Computed values

[PBEsol on HSE06 geometries] 4H-carborundum, technetium at the silicon position (TcSi), 4H polytype, charge 0, spin 1/2, on the quasi-cubic site of Si, about C1 symmetry, nucleus: Si with 4 C at 1.88 to 1.90 Å, 3.04 Å from the atom with the most spin (remark: the isotropic part lacks core polarization): ²⁹Si Fermi contact term = -26.6 MHz, anisotropic ²⁹Si hyperfine constant b (A∥ = a + 2b) = -2.20 MHz
[PBEsol on HSE06 geometries] diamond cubic Si in Fd-3m, interstitial Be, charge +1, spin 1/2, about D3d symmetry, nucleus: Si with 4 Si at 2.35 to 2.36 Å, 5.25 Å from the atom with the most spin, mean of 6 alike (remark: the isotropic part lacks core polarization): ²⁹Si Fermi contact term = -10.8 MHz, anisotropic ²⁹Si hyperfine constant b (A∥ = a + 2b) = -0.34 MHz